r2SCAN meta-GGA predicts that the recoil ejection of SiBr from the surface of Si(111), with one H on each top Si atom, then modified (H replaced by Br: 2.6 per nm²) (kick along the outward normal to the group SiBr as a whole, which has 3 Si-Si bonds to the surface and whose Si lies 2.25 Å below the highest atom, 1.15 nm² cell at 0 K) (remark: Bader's method divides the host's own bonds unreliably) has a Bader charge of the kicked Si (before the kick) of 0.55 e and a mean Bader charge of the Si bonded to it (before the kick) of 0.02 e. rev-vdW-DF2 gives Co(acac)3 adsorbed on Si-terminated CoSi2(111) precovered with 5.4 Cl per nm² (1.49 nm² cell, acac: acetylacetonate) a shortest bond from adsorbate C to surface Si of 1.98 Å, a shortest bond from adsorbate C to surface Co of 2.09 Å, a shortest bond from adsorbate O to surface Si of 1.75 Å, a longest C-C bond length within the adsorbate of 1.53 Å, a longest Co-O bond length within the adsorbate of 1.99 Å and a longest C-O bond length within the adsorbate of 1.48 Å.